DFT results

crystal & space group & functional & remark & result \\
\hline
CuGa3As2Te2 & C2 & HSE & - & computed smallest direct band-gap energy Eg,dir 0.99 eV \\
silver cadmium indium selenide (AgCd2InSe4) & I-42m & HSE & - & computed smallest direct band-gap energy Eg,dir 1.17 eV \\
Sm(OH)2Br & P21/m & HSE06+D3 & 4f levels left out & computed smallest direct band-gap energy Eg,dir 5.37 eV \\
yttrium cobalt oxide (Y3CoO6) & Cmc2_1 & HSE & - & computed smallest direct band-gap energy Eg,dir 3.33 eV; computed band-gap energy (incl. SOC) 3.32 eV \\